Ge1 Si1 Ta1 (P4/nmm) | r2SCAN | elastic shear modulus 121 GPa | modulus of elasticity in tension 294 GPa
Cd1 Hg1 Li4 S8 Sn2 (P1) | r2SCAN+rVV10 | elastic shear modulus 15 GPa | modulus of elasticity in tension 41 GPa
Gd1 Ge15 N1 O47 Ti16 (P1) | r2SCAN+U+rVV10 | elastic shear modulus 30 GPa | modulus of elasticity in tension 77 GPa
K1 La3 Ni1 Pt1 Te3 (P-3m1) | r2SCAN+D4 | elastic shear modulus 17 GPa | modulus of elasticity in tension 45 GPa
Ge6 La2 Pd1 (Cmce) | r2SCAN | elastic shear modulus 56 GPa | modulus of elasticity in tension 139 GPa
Al1 Si1 Ta1 (Fdd2) | r2SCAN | elastic shear modulus 104 GPa | modulus of elasticity in tension 260 GPa
Ti4Os5Ge (C2/m) | r2SCAN | elastic shear modulus 148 GPa | modulus of elasticity in tension 375 GPa
Ba1 Cu2 Ge1 S4 (P3_121) | r2SCAN | elastic shear modulus 34 GPa | modulus of elasticity in tension 86 GPa
Ba1 Pb1 Zr6 (Cmcm) | r2SCAN | elastic shear modulus 25 GPa | modulus of elasticity in tension 63 GPa
Ge1 Re2 W1 (Fm-3m) | r2SCAN | elastic shear modulus 61 GPa | modulus of elasticity in tension 170 GPa
Sb3 Sc6 Te6 Tl2 (P6_3/mcm) | r2SCAN | elastic shear modulus 18 GPa | modulus of elasticity in tension 46 GPa
GdGaAl22Ge6O48 (P1) | r2SCAN | elastic shear modulus 101 GPa | modulus of elasticity in tension 258 GPa
Se2 V1 (Pnnm) | r2SCAN+rVV10 | elastic shear modulus 46 GPa | modulus of elasticity in tension 116 GPa
Co1 Cu2 La2 (Cmcm) | PBEsol | elastic shear modulus 17 GPa | modulus of elasticity in tension 46 GPa
Ge4 Pd1 Te8 Ti8 (R-3m) | r2SCAN | elastic shear modulus 31 GPa | modulus of elasticity in tension 79 GPa
Mg1 Rb2 Se4 Sn1 (I-42m) | r2SCAN+rVV10 | elastic shear modulus 15 GPa | modulus of elasticity in tension 38 GPa
perovskite YGaO3 (Pnma) | r2SCAN+rVV10 | elastic shear modulus 96 GPa | modulus of elasticity in tension 250 GPa
Au2 Mg1 Pb4 Pt4 Sn1 Zr4 (I-4) | r2SCAN+rVV10 | elastic shear modulus 32 GPa | modulus of elasticity in tension 89 GPa
C5 Ge1 Si4 (I-4) | r2SCAN+rVV10 | elastic shear modulus 194 GPa | modulus of elasticity in tension 451 GPa
F1 Mo1 Na1 O3 (P2_1/m) | r2SCAN | elastic shear modulus 26 GPa | modulus of elasticity in tension 67 GPa
O17 Rb3 Ti8 (Cm) | r2SCAN | elastic shear modulus 55 GPa | modulus of elasticity in tension 142 GPa
I9 In4 K3 Na2 (Immm) | r2SCAN+rVV10 | elastic shear modulus 9 GPa | modulus of elasticity in tension 22 GPa
Al4 As2 Cs1 Rh6 (P4/mmm) | r2SCAN | elastic shear modulus 55 GPa | modulus of elasticity in tension 134 GPa
KBa4C12H8 (P3m1) | r2SCAN+rVV10 | elastic shear modulus 49 GPa | modulus of elasticity in tension 121 GPa
C14 Lu3 Zr13 (Pm-3m) | r2SCAN | elastic shear modulus 138 GPa | modulus of elasticity in tension 334 GPa
Al1 In11 Mn1 Sb24 Sn6 Zn5 (P1) | r2SCAN+rVV10 | elastic shear modulus 24 GPa | modulus of elasticity in tension 61 GPa
Ac3 As1 S6 Sc2 (Cmc2_1) | r2SCAN+rVV10 | elastic shear modulus 22 GPa | modulus of elasticity in tension 59 GPa
In2Nb3Mo3O12 (Pmm2) | r2SCAN | elastic shear modulus 39 GPa | modulus of elasticity in tension 102 GPa
Hf1 N3 Ti2 (C2/m) | r2SCAN | elastic shear modulus 179 GPa | modulus of elasticity in tension 443 GPa
Al2 Ca1 S4 (I422) | r2SCAN | elastic shear modulus 25 GPa | modulus of elasticity in tension 63 GPa
Ba4 La1 O5 (I4) | r2SCAN | elastic shear modulus 39 GPa | modulus of elasticity in tension 99 GPa
La1 S6 Sb3 (P2_1/m) | r2SCAN+rVV10 | elastic shear modulus 18 GPa | modulus of elasticity in tension 46 GPa